Calculated properties

NbMoSeTe3 in P3m1, -1.5% biaxial strain in the (0001) plane
functional: rMGGAC
remark: doubtful: the run may have ended in a false, metastable or unconverged electronic or spin state
total magnetic moment per atom: 0.0 Bohr magnetons per atom

Hf4InC2Se in P-6m2
functional: HISS+SOC
N(E) within ~0.2 eV of EF: 0.131 states/eV per atom

BiMoN3 in Pmc21, #26
functional: r2SCAN
remark: doubtful: two programs disagree under PBEsol
enthalpy of formation: 0.1 eV/atom

Cd4SnTe5 in I4/mmm, #139
functional: r2SCAN+SOC
remark: doubtful: it includes the strain energy of another functional's geometry
enthalpy of formation: -0.4 eV/atom

LaYGa2Si2 in P-3m1
functional: PBEsol
C33: 91.80 GPa
C44: 76.38 GPa
Drude ħω_p (rms average over x, y and z): 2.905 eV
in-plane Drude plasma frequency: 3.108 eV
unscreened plasma frequency along c: 2.447 eV
ρ × λ (directional average): 33.85 10⁻¹⁶ Ω m²

Si2GeO6 in Cc, #9
functional: PBEsol
ε(0): 5

Mg3RhGa2 in Immm, #71
functional: MACE-MPA-0 (machine-learned potential)
remark: doubtful: it relaxed to a cell whose proportions differ from the given one's by over 8%
V/N: 18 Å3/atom

BTaO4 in F-43m, #216
functional: MACE-MPA-0 (machine-learned potential)
Voigt–Reuss–Hill shear modulus: 30.09 GPa
Young's modulus (Voigt–Reuss–Hill average): 82.98 GPa
C11: 145.2 GPa
C12: 98.27 GPa
C44: 35.52 GPa
VRH Poisson's ratio: 0.379